Calculated properties

formula & symmetry & theory & result \\
\hline
Y$_4$GaSiN & Cmcm, no. 63 & r2SCAN & Bader partial charge averaged over Y sites 1.65 e; Bader partial charge averaged over Ga sites -2.28 e; Bader partial charge averaged over Si sites -2.31 e; Bader partial charge averaged over N sites -2.00 e \\
SrAu$_3$Si$_2$ & C2/m, no. 12 & r2SCAN & Bader partial charge averaged over Sr sites 1.43 e; Bader partial charge averaged over Au sites -0.77 e; Bader partial charge averaged over Si sites 0.44 e \\
C12H16NiO2S8 & P-1 & r²SCAN+rVV10 & Bader partial charge averaged over Ni sites 0.57 e; Bader partial charge averaged over H sites 0.05 e; Bader partial charge averaged over C sites 0.04 e; Bader partial charge averaged over O sites -1.13 e; Bader partial charge averaged over S sites 0.05 e \\
Li$_2$MoCl$_6$ & R$\bar{3}$, no. 148 & r²SCAN+U+rVV10 & Bader partial charge averaged over Li sites 0.91 e; Bader partial charge averaged over Mo sites 2.01 e; Bader partial charge averaged over Cl sites -0.64 e \\
CsCaTmBr$_6$ & P312, no. 149 & r²SCAN+rVV10 & Bader partial charge averaged over Cs sites 0.88 e; Bader partial charge averaged over Ca sites 1.56 e; Bader partial charge averaged over Tm sites 2.05 e; Bader partial charge averaged over Br sites -0.75 e \\
Cs5BaTaP4 & Cc & r²SCAN+rVV10 & Bader partial charge averaged over Cs sites 0.69 e; Bader partial charge averaged over Ba sites 1.36 e; Bader partial charge averaged over Ta sites 1.56 e; Bader partial charge averaged over P sites -1.60 e \\
Sm2CoMnO6 & P21/c & r²SCAN+U & Bader partial charge averaged over Sm sites 2.21 e; Bader partial charge averaged over Co sites 1.41 e; Bader partial charge averaged over Mn sites 1.97 e; Bader partial charge averaged over O sites -1.30 e \\
AlSAt & Pca2$_1$, no. 29 & r²SCAN+rVV10 & Bader partial charge averaged over Al sites 2.27 e; Bader partial charge averaged over S sites -1.61 e; Bader partial charge averaged over At sites -0.66 e \\
Zn$_2$Sn$_2$As$_3$P & C2, no. 5 & r²SCAN+rVV10 & Bader partial charge averaged over Zn sites 0.60 e; Bader partial charge averaged over Sn sites 0.87 e; Bader partial charge averaged over As sites -0.70 e; Bader partial charge averaged over P sites -0.84 e \\
RbTlMgI$_4$ & P2$_1$/m, no. 11 & r²SCAN+rVV10 & Bader partial charge averaged over Rb sites 0.84 e; Bader partial charge averaged over Tl sites 0.63 e; Bader partial charge averaged over Mg sites 1.65 e; Bader partial charge averaged over I sites -0.78 e \\
C$_6$H$_{10}$Cl$_6$O$_2$ & P2$_1$/c, no. 14 & r²SCAN+rVV10 & Bader partial charge averaged over C sites 0.43 e; Bader partial charge averaged over H sites 0.08 e; Bader partial charge averaged over O sites -1.11 e; Bader partial charge averaged over Cl sites -0.19 e \\
HgP$_2$ & P6$_3$/mmc, no. 194 & r²SCAN+rVV10 & Bader partial charge averaged over Hg sites 0.03 e; Bader partial charge averaged over P sites -0.01 e \\
C$_{10}$H$_{10}$AuCl$_5$N$_2$ & Ibam, no. 72 & r²SCAN+rVV10 & Bader partial charge averaged over N sites -1.37 e; Bader partial charge averaged over H sites 0.23 e; Bader partial charge averaged over Au sites 0.85 e; Bader partial charge averaged over C sites 0.21 e; Bader partial charge averaged over Cl sites -0.49 e \\
ZnF$_6$ & P$\bar{1}$, no. 2 & r²SCAN+rVV10 & Bader partial charge averaged over Zn sites 1.51 e; Bader partial charge averaged over F sites -0.25 e \\
Y$_3$PtSn$_2$ & Pnma, no. 62 & r2SCAN & Bader partial charge averaged over Y sites 1.62 e; Bader partial charge averaged over Pt sites -1.92 e; Bader partial charge averaged over Sn sites -1.48 e \\
LiNdTiO$_4$ & P4/nmm, no. 129 & r2SCAN & Bader partial charge averaged over Li sites 0.90 e; Bader partial charge averaged over Nd sites 2.18 e; Bader partial charge averaged over Ti sites 2.31 e; Bader partial charge averaged over O sites -1.35 e \\
Hf$_2$ZrIn & I4/mmm, no. 139 & r2SCAN & Bader partial charge averaged over Hf sites 0.30 e; Bader partial charge averaged over Zr sites 0.69 e; Bader partial charge averaged over In sites -1.29 e \\
VCoP & Pnma & r2SCAN & Bader partial charge averaged over V sites 1.18 e; Bader partial charge averaged over Co sites -0.14 e; Bader partial charge averaged over P sites -1.04 e \\
BaSrTa$_2$O$_7$ & Immm, no. 71 & r2SCAN & Bader partial charge averaged over Ba sites 1.65 e; Bader partial charge averaged over Sr sites 1.63 e; Bader partial charge averaged over Ta sites 3.01 e; Bader partial charge averaged over O sites -1.33 e \\
Li$_3$Pd$_3$Zn$_2$ & R3m, no. 160 & r2SCAN & Bader partial charge averaged over Li sites 0.85 e; Bader partial charge averaged over Pd sites -0.89 e; Bader partial charge averaged over Zn sites 0.06 e \\
Mg$_2$GaSi & P2$_1$/m, no. 11 & r2SCAN & Bader partial charge averaged over Mg sites 1.57 e; Bader partial charge averaged over Ga sites -1.33 e; Bader partial charge averaged over Si sites -1.82 e \\
KLaGa$_2$I$_6$ & R3, no. 146 & r²SCAN+rVV10 & Bader partial charge averaged over K sites 0.84 e; Bader partial charge averaged over La sites 1.88 e; Bader partial charge averaged over Ga sites 0.56 e; Bader partial charge averaged over I sites -0.64 e \\
C18H14Cl2PdS2 & P-1 & r²SCAN+rVV10 & Bader partial charge averaged over Pd sites 0.52 e; Bader partial charge averaged over C sites -0.05 e; Bader partial charge averaged over H sites 0.08 e; Bader partial charge averaged over S sites 0.23 e; Bader partial charge averaged over Cl sites -0.56 e \\
RbNbO(P$_2$O$_7$) & P2$_1$/c, no. 14 & r2SCAN & Bader partial charge averaged over Rb sites 0.92 e; Bader partial charge averaged over Nb sites 2.91 e; Bader partial charge averaged over P sites 3.90 e; Bader partial charge averaged over O sites -1.45 e \\